First-principles data

| compound | space group | theory | result |
|---|---|---|---|
| Na2LiMnAs2 | Ibam | r2SCAN meta-GGA | Mn 3d electron count per atom (filled states) 5.5; occupied Mn 3d band center relative to the Fermi level -3.27 eV; As 4s electron count per atom (filled states) 1.7; occupied As 4s band center relative to the Fermi level -10.42 eV; As 4p electron count per atom (filled states) 4.5; occupied As 4p band center relative to the Fermi level -2.19 eV |
| Co3Pt2Ga8 | Cmmm | r2SCAN meta-GGA | average volume of cobalt atoms by Bader partitioning 13.0 Å3; average volume of platinum atoms by Bader partitioning 22.8 Å3; average volume of gallium atoms by Bader partitioning 13.6 Å3 |
| Ba2CoNpO6 | Fm-3m | r2SCAN+U | Np–O nearest-neighbor distance 2.07 Å; Co–O nearest-neighbor distance 2.11 Å; Ba–O nearest-neighbor distance 2.95 Å |
| C<sub>11</sub>H<sub>13</sub>N<sub>5</sub> | #2 | r2SCAN+rVV10 | m*<sub>DOS</sub> (electrons) 10 m_0; conduction band effective density of states N<sub>c</sub> at room temperature 8.4e+20 per cm³; splitting between the lowest and second-lowest conduction bands 0.01 eV; m<sub>dh</sub>* 17 m_0; VB effective density of states at room temperature 1.7e+21 per cm³; ΔE(VB1–VB2) 0.03 eV |
| LaPd<sub>2</sub>Zn<sub>3</sub> intermetallic | #191 | r2SCAN meta-GGA | single-crystal elastic constant C11 139 GPa; single-crystal elastic constant C12 73.7 GPa; single-crystal elastic constant C13 91.6 GPa; single-crystal elastic constant C33 156 GPa; single-crystal elastic constant C44 39.1 GPa |
| CaB<sub>2</sub>C | #135 | r2SCAN meta-GGA | B 2p electron count per atom (filled states) 2.6; occupied B 2p band center relative to the Fermi level -4.24 eV; C 2p electron count per atom (filled states) 3.5; occupied C 2p band center relative to the Fermi level -4.45 eV |
| scandium rhodium antimonide Sc<sub>4</sub>RhSb | #11 | r2SCAN meta-GGA | average volume per atom 21 Å³ per atom |
| Y<sub>3</sub>ScGe<sub>2</sub>C | #71 | r2SCAN meta-GGA | ε<sub>2</sub>^inter(3 eV) 9.6; ε<sub>2</sub>^inter(5 eV) 7.8 |
| bismuth magnesium oxide Bi<sub>2</sub>MgO<sub>4</sub> | #12 | r2SCAN meta-GGA | m<sub>h</sub> at 13° to the (001) plane normal 0.93 m_0; hole effective mass m<sub>h</sub>* at 13° from [100] 2.6 m_0; effective hole mass parallel to b 3.4 m_0 |
| Ca4FeAl5Si6O24(OH)2 | Pm | r2SCAN+U | H–O nearest-neighbor distance 0.97 Å; Si–O nearest-neighbor distance 1.57 Å; Al–O nearest-neighbor distance 1.78 Å; Fe–O nearest-neighbor distance 1.89 Å; Ca–O nearest-neighbor distance 2.24 Å |
| strontium lanthanum oxide Sr<sub>3</sub>La<sub>4</sub>O<sub>9</sub> | #9 | r2SCAN meta-GGA | m*<sub>DOS</sub> (electrons) 2.5 m_0; conduction band effective density of states N<sub>c</sub> at room temperature 1e+20 per cm³; splitting between the lowest and second-lowest conduction bands 0.01 eV; effective mass (holes) 3.8 m_0; m<sub>dh</sub>* 5.8 m_0; VB effective density of states at room temperature 3.5e+20 per cm³ |
| Na2SrPaF8 | I-4m2 | HSE06 hybrid DFT | calculated direct gap E<sub>g</sub>^dir 3.24 eV |
| MoCoP | P21/m | r2SCAN meta-GGA | ρλ figure of merit along the worst transport axis 74.9 ×10⁻¹⁶ Ω m²; spin polarization P of the electric current 30 % |
| C<sub>6</sub>H<sub>10</sub>Cl<sub>6</sub>O<sub>2</sub> | #14 | r2SCAN+rVV10 shifted to the HSE06 gap | n(589 nm) nearly ⊥ ab 1.58; n<sub>b</sub>(589 nm) 1.68; 589 nm refractive index along an indicatrix axis inclined at 6° to a 1.68 |
| Rb3AcBi2S6 | C2/m | r2SCAN+rVV10 | hole effective mass m<sub>h</sub>* at 3° from [100] 1.6 m_0; effective hole mass parallel to b 1.8 m_0; m<sub>h</sub> at 3° to the (001) plane normal 32 m_0 |
| aluminum chromium fluoride AlCrF<sub>6</sub> | #225 | r2SCAN+U shifted to the HSE06 gap | long-wavelength refractive index 1.42; high-frequency relative permittivity 2.03; index of refraction at 589 nm 1.43; Abbe value 79; optical absorption edge at 1 μm⁻¹ (direct transitions only) 6.88 eV; calculated optical absorption onset relative to E<sub>g</sub> 1.46 eV |